DFT results

CuC3N3H4Cl (No. 2) by r2SCAN and r2SCAN+rVV10 => high-frequency dielectric constant 3.26, ε_ionic 1.17, refractive index 1.81, n_max − n_min 0.323, below-gap reflectance 0.082, clamped-ion polarisability 13.2 Å³ per formula unit
MgW2O6 (Pmn21) by HSE => high-frequency dielectric constant 9.46, refractive index 3.08, n_max − n_min 0.256, below-gap reflectance 0.259, clamped-ion polarisability 18.3 Å³ per formula unit
CoIn2SnO6 (No. 146) by HSE => high-frequency dielectric constant 4.16, refractive index 2.04, n_max − n_min 0.056, below-gap reflectance 0.117, clamped-ion polarisability 14.8 Å³ per formula unit
BiGa2O2(AsO4) (No. 15) by r²SCAN (remark: has imaginary modes) => high-frequency dielectric constant 4.21, refractive index 2.05, n_max − n_min 0.174, below-gap reflectance 0.119, clamped-ion polarisability 17.3 Å³ per formula unit, frequency of the highest polar LO mode 831 cm⁻¹
MgInAlSe4 (No. 82) by HSE => high-frequency dielectric constant 5.31, refractive index 2.31, n_max − n_min 0.034, below-gap reflectance 0.156, clamped-ion polarisability 26.5 Å³ per formula unit
Cu2HgSnSe2S2 (Fmm2) by HSE => high-frequency dielectric constant 9.39, refractive index 3.06, n_max − n_min 0.133, below-gap reflectance 0.258, clamped-ion polarisability 32.3 Å³ per formula unit
SiH (No. 164) by r2SCAN and r2SCAN+rVV10 => high-frequency dielectric constant 5.85, ε_ionic 0.56, refractive index 2.42, n_max − n_min 0.844, below-gap reflectance 0.172, clamped-ion polarisability 4.77 Å³ per formula unit
Na10Be4Si4O17 (No. 215) by r²SCAN => high-frequency dielectric constant 2.45, ε_ionic 5.18, refractive index 1.56, n_max − n_min 0.000, below-gap reflectance 0.049, clamped-ion polarisability 29.7 Å³ per formula unit